According to LAK on r2SCAN geometries, an O atom (bonded to 1 In and 2 Ga at 1.85 to 2.12 Å) in a-InGaZnO4 model prepared by cooling at 270 K/ps (defect-free quenched configuration #2) (remark: such values missed their lab check; a learned potential made the glass) has a ¹⁷O quadrupolar coupling constant C_Q of 5.15 MHz.